Within PBEsol, lanthanum lutetium oxide (space group P21/m) (biaxially strained by -1.2% in the (100) plane) is found to have an E_strain of 3.449 meV/atom and a mean in-plane normal stress in the tension-positive convention of -3.133 GPa. Within PBEsol+D3, a 2D form of indium monosulfide (both in-plane lattice constants changed by +1.5%) is found to have an E_strain of 3.490 meV/atom and an average in-plane stress (tensile positive) of 1.121 N/m. Within MACE-MPA-0 (machine-learned potential), Sr3Ti2SnO9 (space group P4/mmm) (+2.4% uniaxial deformation along [100]) is found to have an E_strain of 5.312 meV/atom and a uniaxial stress σ (positive in tension) of 5.370 GPa. Ba2LaTi3O8 (space group P4/mmm) was studied in PBE, where its ρ equals 5.970 g/cm^3, its average nearest-neighbor distance equals 2.152 Å, its a-axis lattice constant equals 4.019 Å, its c-axis length equals 11.80 Å and its mean distance between the lanthanum site and the 8 closest atoms equals 2.602 Å. Within PBEsol, germania (space group Pccn) (+4.5% equibiaxial strain in (001), other strain components zero) is found to have a hole effective mass (harmonic mean over directions) of 2.852 m0, an E_strain of 35.98 meV/atom and a mean in-plane normal stress in the tension-positive convention of 7.769 GPa. Within rev-vdW-DF2, Ga2Se2Te (space group R3m) is found to have a density of states within about 0.2 eV of the Fermi energy of 0.299 states/eV per atom. Within SCAN, a 2D form of Ti2GeO2 is found to have a VBM depth below vacuum of 5.35 eV. A 2D form of GeSb2STe3 (uniaxial strain ε_xx = -1.6%, x ∥ shortest lattice vector) was studied in HSE06, where its calculated smallest valence-to-conduction band gap at the same k-point equals 0.723 eV. CdZnCl4 (space group P2/m) was studied in PBE+D3(BJ), where its enthalpy of formation equals -1.17 eV per atom. 1T-niobium ditelluride (space group P-3m1) (biaxially strained by +1.5% in the (0001) plane) was studied in vdW-DF-C09, where its lowest optical phonon frequency at Γ (imaginary shown as negative) equals 116.3 cm^-1. AlBN2 (space group P3m1) (biaxially strained by +4.5% in the (0001) plane) was studied in PBEsol, where its (0001) out-of-plane strain equals -1.712 %. Pt2NiCu9 (space group P4/mmm) was studied in PBEsol, where its enthalpy of formation equals -0.07 eV per atom. Within PET-OMAD-S (machine-learned potential), In3Al3PAs5 (space group P3m1) is found to have an enthalpy of formation of -0.30 eV per atom. Al2PAs (space group R3m) was studied in PBE, where its lowest optical phonon frequency at Γ (imaginary shown as negative) equals 90.16 cm^-1, its direction-averaged optical dielectric constant equals 8.787, its direction-averaged n(0) equals 2.964 and its n_e − n_o equals 0.000. cubic BaTiO3 (space group Pm-3m) (+2% uniaxial strain along [001]) was studied in LDA (remark: doubtful: the differences between the cells may be largely numerical noise or rounding), where its hole effective mass (harmonic mean over directions) equals 1.099 m0. CuAlSiSe4 (space group I-4) (+1.5% biaxial strain in the (001) plane) was studied in B3LYP, where its calculated smallest valence-to-conduction band gap at the same k-point equals 3.067 eV.